r2SCAN meta-GGA run on triclinic Li2ReBr4Cl2 (P-1) (remark: not the ground state) finished: magnetic moment = 0.33 μB/atom
r2SCAN meta-GGA run on ReFe4 (I4/mmm) finished: magnetic moment = 1.96 μB/atom
mBEEF run on tetragonal MnGaSn (I4mm), +0.5% biaxial strain in the (001) plane finished: magnetic moment = 0.00 μB/atom
DFT (PBEsol) run on cubic ZrCo3B (Pm-3m), on the lattice of ZrRh3B finished: magnetic moment = 0.00 μB/atom